Calculated properties

Q: What does r2SCAN meta-GGA give for triclinic InRu2La4 (space group P1)?
A: The average Bader charge of La is 1.05 e, the average Bader charge of Ru is -1.60 e and the average Bader charge of In is -1.01 e.

Task: estimate the r2SCAN meta-GGA result for hexagonal Sc10As3Se3 (space group P-62m).
Answer: electric field gradient (EFG) V_zz at arsenic nuclei 2.64 ×10²¹ V/m², (V_xx − V_yy)/V_zz at the As site 0.06, abs(C_Q) for As 19.8 MHz, highest ν_NQR(As) 9.92 MHz, electric field gradient (EFG) V_zz at selenium nuclei -1.21 ×10²¹ V/m² and (V_xx − V_yy)/V_zz at the Se site 0.77

Q: What does r2SCAN+rVV10 give for the 121Sb Mössbauer resonance in monoclinic Rb4Sb2S5 (space group Cm)?
A: The mean IS (vs. InSb) is -2.11 mm/s.

Q: What does r2SCAN meta-GGA give for rhombohedral Au2Mg2LaGe2 (space group R-3m)?
A: The n(Ge 4s) per atom summed over filled states is 1.5, the occupied Ge 4s band centre relative to E_F is -8.88 eV, the n(Ge 4p) per atom summed over filled states is 3.5 and the occupied Ge 4p band centre relative to E_F is -3.06 eV.

Q: What does r2SCAN+U+rVV10 give for K2MnGeCl6 (space group P-1)?
A: The distance to the convex hull is 43 meV atom⁻¹ and the volumetric mass density is 2.70 g/cc.

Task: estimate the r2SCAN meta-GGA result for Sc3SiN2 (space group P63/mmc).
Answer: V/N 13.8 Å^3/atom

Q: What does r2SCAN meta-GGA give for cubic Fe6Sc12Sb (space group Im-3)?
A: The avg. Bader vol. (Sc) is 14.6 Å^3, the avg. Bader vol. (Fe) is 25.9 Å^3 and the avg. Bader vol. (Sb) is 41.8 Å^3.

Task: estimate the r2SCAN meta-GGA result for the 193Ir Mössbauer resonance in tetragonal AlIr2CaSi (space group P4/nmm).
Answer: ⟨δ⟩ relative to Ir metal 0.92 mm/s

Q: What does r2SCAN+U give for cubic Co4Ag3SrO12 (space group Im-3)?
A: The heat of formation is -0.99 eV per atom.

Task: estimate the r2SCAN meta-GGA result for rhombohedral AlPt6Ba2P (space group R-3m).
Answer: resistivity–mean free path product along the worst axis 200 ×10⁻¹⁶ Ω m²

Q: What does r2SCAN meta-GGA give for tetragonal Ru2Ta2La (space group I4/mmm)?
A: The avg. Bader vol. (La) is 22.0 Å^3, the avg. Bader vol. (Ta) is 16.8 Å^3 and the avg. Bader vol. (Ru) is 24.4 Å^3.

Task: estimate the r2SCAN+rVV10 result for monoclinic ThSrRb2Se4 (space group P2/m).
Answer: abs(C_Q) for Th 1290 MHz and highest ν_NQR(Th) 344 MHz